Simulation summary

BaCo2Al3 [Cmcm] by r²SCAN → ρλ along the worst axis 35.8 ×10⁻¹⁶ Ω m²
manganese arsenide (Mn2As3) [C2/m] by r²SCAN → ρλ along the worst axis 32.9 ×10⁻¹⁶ Ω m², spin polarization of the current 60 %
yttrium iron boride (Y2Fe3B6) [Cmmm] by r²SCAN → ρλ along the worst axis 30.2 ×10⁻¹⁶ Ω m²
Ca2Ni16In [R3m] by r²SCAN → ρλ along the worst axis 16.6 ×10⁻¹⁶ Ω m², spin polarization of the current 65 %
intermetallic TaMn2Pt8 [C2/m] by r²SCAN → ρλ along the worst axis 36.0 ×10⁻¹⁶ Ω m²
Ni3Zn7 [C2/m] by r²SCAN → ρλ along the worst axis 10.2 ×10⁻¹⁶ Ω m²
intermetallic Ca2YAu6 [C2/m] by r²SCAN → ρλ along the worst axis 28.3 ×10⁻¹⁶ Ω m²
manganese nickel arsenide (Mn2Ni9As) [P4/mmm] by r²SCAN → ρλ along the worst axis 14.5 ×10⁻¹⁶ Ω m², spin polarization of the current 68 %
intermetallic PdPtCu6 [P4/mmm] by r²SCAN → ρλ along the worst axis 9.22 ×10⁻¹⁶ Ω m²
Nb7Fe3B8 [P6/mmm] by r²SCAN → ρλ along the worst axis 25.4 ×10⁻¹⁶ Ω m², spin polarization of the current -9 %
strontium copper gallium selenide (SrCu2GaSe4) [I-42m] by r²SCAN → ρλ along the worst axis 59.9 ×10⁻¹⁶ Ω m²
intermetallic ZrRhSn [P-62c] by r²SCAN → ρλ along the worst axis 103 ×10⁻¹⁶ Ω m²
La4Pt3Te [P63/mmc] by r²SCAN → ρλ along the worst axis 121 ×10⁻¹⁶ Ω m²
intermetallic LaMg2PtAu [I4mm] by r²SCAN → ρλ along the worst axis 12.9 ×10⁻¹⁶ Ω m²
intermetallic Ba2CaMg16 [R3m] by r²SCAN → ρλ along the worst axis 25.5 ×10⁻¹⁶ Ω m²
LaRh3BAs [Cmcm] by r²SCAN → ρλ along the worst axis 33.2 ×10⁻¹⁶ Ω m²
intermetallic CaYPdGa [Amm2] by r²SCAN → ρλ along the worst axis 18.1 ×10⁻¹⁶ Ω m²
Hf5Cu3 [P4/mmm] by r²SCAN → ρλ along the worst axis 31.8 ×10⁻¹⁶ Ω m², spin polarization of the current -10 %
niobium nickel germanide (NbNi9Ge2) [P4/mmm] by r²SCAN → ρλ along the worst axis 74.3 ×10⁻¹⁶ Ω m²
barium gold aluminum silicide (Ba2Au4AlSi3) [P-4m2] by r²SCAN → ρλ along the worst axis 21.6 ×10⁻¹⁶ Ω m²
intermetallic HfZr2Zn2 [P4/mbm] by r²SCAN → ρλ along the worst axis 20.4 ×10⁻¹⁶ Ω m², spin polarization of the current 37 %
SrPdPtSn2 [P4/nmm] by r²SCAN → ρλ along the worst axis 42.8 ×10⁻¹⁶ Ω m²
vanadium iridium carbide (V2IrC) [P63/mmc] by r²SCAN → ρλ along the worst axis 13.9 ×10⁻¹⁶ Ω m²
tantalum niobium carbide (TaNb3C4) [Cmmm] by r²SCAN → ρλ along the worst axis 8.76 ×10⁻¹⁶ Ω m²